At the r2SCAN+rVV10 level, RuBi4Br2 (space group C2/m) shows an elastic constant C46 of 0.1 GPa.
At the r2SCAN level, alpha-K3NiO2 shows an elastic constant C11 of 54.6 GPa, an elastic constant C12 of 29.7 GPa, an elastic constant C13 of 14.5 GPa, an elastic constant C33 of 31.5 GPa, an elastic constant C44 of 9.6 GPa and an elastic constant C66 of 25.7 GPa.